Ruddlesden-Popper SrSm<sub>2</sub>Al<sub>2</sub>O<sub>7</sub> was studied in r2SCAN, where its ρ<sub>calc</sub> equals 6.71 g cm⁻³ and its E<sub>compound</sub> − E<sub>competing</sub> phases equals -18 meV atom⁻¹.